- La2IrIn8 [P4/mmm], r2SCAN structure: LAK + Boltzmann transport with a constant mean free path (remark: the same calculation in r2SCAN missed its lab check; so anisotropic that a polycrystal's value can lie far from the mean) low-field ordinary Hall constant at 295 K for a field applied along the a direction (positive if hole-like) -4.07 ×10⁻¹⁰ m³/C, ordinary part of the weak-field Hall coefficient at 295 K for H//c (RH < 0 if electron-like) -4.82 ×10⁻¹⁰ m³/C, direction-averaged ordinary low-field Hall coefficient RH at 295 K (negative for electrons) -4.32 ×10⁻¹⁰ m³/C
- B1 YBi: RPBE + Boltzmann transport with electron-phonon scattering (remark: the same calculation in r2SCAN missed its lab check on Hall coefficients for a constant mean free path; without dispersion, so weakly bound layers or chains may lie too far apart) weak-field ordinary Hall coefficient at 295 K 13.4 ×10⁻¹⁰ m³/C, phonon-limited μH(295 K) 51 cm² V⁻¹ s⁻¹
- YRe4Si2 [P42/mnm], after r2SCAN structural relaxation: HSE06 + Boltzmann transport with a constant relaxation time (remark: the same calculation in r2SCAN missed its lab check on Hall coefficients for a constant mean free path; so anisotropic that a polycrystal's value can lie far from the mean) low-field ordinary Hall constant at 295 K for a field applied along the a direction (positive if hole-like) 3.73 ×10⁻¹⁰ m³/C, ordinary part of the weak-field Hall coefficient at 295 K for H//c (RH < 0 if electron-like) 0.598 ×10⁻¹⁰ m³/C, direction-averaged ordinary low-field Hall coefficient RH at 295 K (negative for electrons) 2.69 ×10⁻¹⁰ m³/C
- cubic Laves phase CuBe2, after r2SCAN structural relaxation: PBEsol + Boltzmann transport with a constant mean free path (remark: the same calculation in r2SCAN missed its lab check; the mean Hall coefficient's sign depends on the scattering that is assumed) weak-field ordinary Hall coefficient at 295 K 0.449 ×10⁻¹⁰ m³/C
- AlB2-type ZrB2 [P6/mmm], after r2SCAN structural relaxation: r²SCAN + Boltzmann transport with a constant relaxation time (remark: this method missed its lab check on Hall coefficients for a constant mean free path) low-field ordinary Hall constant at 295 K for a field applied along the a direction (positive if hole-like) -22.8 ×10⁻¹⁰ m³/C, ordinary part of the weak-field Hall coefficient at 295 K for H//c (RH < 0 if electron-like) -13.7 ×10⁻¹⁰ m³/C, direction-averaged ordinary low-field Hall coefficient RH at 295 K (negative for electrons) -19.8 ×10⁻¹⁰ m³/C
- LiZrSe2 [P-3m1], after r2SCAN structural relaxation: HSE06 + Boltzmann transport with a constant mean free path (remark: the same calculation in r2SCAN missed its lab check; the lattice has imaginary phonons at 295 K in one or more functionals; so anisotropic that a polycrystal's value can lie far from the mean) low-field ordinary Hall constant at 295 K for a field applied along the a direction (positive if hole-like) -2.09 ×10⁻¹⁰ m³/C, ordinary part of the weak-field Hall coefficient at 295 K for H//c (RH < 0 if electron-like) -4.02 ×10⁻¹⁰ m³/C, direction-averaged ordinary low-field Hall coefficient RH at 295 K (negative for electrons) -2.74 ×10⁻¹⁰ m³/C
- half-Heusler MgCuBi [F-43m], after r2SCAN structural relaxation: r²SCAN + spin-orbit coupling + Boltzmann transport with a constant mean free path (remark: the same calculation in r2SCAN missed its lab check) weak-field ordinary Hall coefficient at 295 K -6.88 ×10⁻¹⁰ m³/C
- BiPd2O4 [P-1], structure optimized with r2SCAN, axes chosen so that c > b > a: LAK + Boltzmann transport with a constant mean free path (remark: the same calculation in r2SCAN missed its lab check; it has a gap, or nearly one, in some functional, so may be no metal; a component's sign depends on the scattering that is assumed; so anisotropic that a polycrystal's value can lie far from the mean) direction-averaged ordinary low-field Hall coefficient RH at 295 K (negative for electrons) -35.1 ×10⁻¹⁰ m³/C